{"compound": "In2PAs", "space_group": "P-4m2, no. 115", "system": "+2% axial strain in the [001] direction", "method": "r²SCAN", "lowest zone-centre optic mode frequency (negative when imaginary) [cm^-1]": 60.91}
{"compound": "C15 HfZn2", "space_group": "Fd-3m", "method": "PET-OMat-S (machine-learned potential)", "lowest zone-centre optic mode frequency (negative when imaginary) [cm^-1]": 99.83}